DFT results

PBEsol ΔSCF on r2SCAN geometries run on 2H-MoS2 in P63/mmc, F-Se pair (F(S)–Se(S)), 2H polytype, at the measured lattice, charge +1, atom: Mo with 1 F at 2.21 Å, 4 S at 2.38 to 2.39 Å and 1 Se at 2.51 Å, 2.2 Å from the defect (remark: such values missed their lab check, which had only other elements) finished: binding-energy shift of the Mo 3d photoemission peak from its position in the defect-free material = 0.58 eV